Task: estimate the r²SCAN on HSE06 geometries result for Sc on Hf's site next to a vacancy of O in monoclinic HfO2 [P21/c] (charge 0, spin 1/2, on the O site with 3 Hf at a mean 2.08 Å, about C1 symmetry, nucleus: O with 2 Hf at 2.02 to 2.04 Å and 1 Sc at 2.12 Å, 3.65 Å from the atom with the most spin).
Answer: e²qQ/h for ¹⁷O 0.86 MHz and Voronoi atomic spin population ρ 0.035 electrons

Task: estimate the r²SCAN on HSE06 geometries result for a complex of an Y atom occupying an Al lattice site and a Zr atom occupying an Al lattice site in alpha-Al₂O₃ (charge 0, spin 1/2, about C3 symmetry, nucleus: O with 3 Al at 1.81 to 1.96 Å and 1 Y at 2.08 Å, 4.07 Å from the atom with the most spin, mean of 3 alike).
Answer: e²qQ/h for ¹⁷O 3.31 MHz and Voronoi atomic spin population ρ 0.005 electrons